{"compound": "Ni₄Zn₂Si", "space_group": "No. 123", "system": "partner: GaN(10-10), face: (1 1 1)", "method": "DFT (r2SCAN)", "r2SCAN-calculated adhesion work W_adh at the interface with GaN(101̄0) [J/m²]": 1.86, "r2SCAN adhesion-to-cohesion ratio on the (101̄0) surface of GaN": 0.48}
{"compound": "Ni₃Be₂ZnGe", "space_group": "No. 63", "system": "partner: GaN(10-10)", "method": "DFT (r2SCAN)", "r2SCAN-calculated adhesion work W_adh at the interface with GaN(101̄0) [J/m²]": 1.85}
{"compound": "HfRu₂PdIn₂", "space_group": "No. 123", "system": "partner: GaN(10-10)", "method": "DFT (r2SCAN)", "r2SCAN-calculated adhesion work W_adh at the interface with GaN(101̄0) [J/m²]": 1.65, "r2SCAN adhesion-to-cohesion ratio on the (101̄0) surface of GaN": 0.57}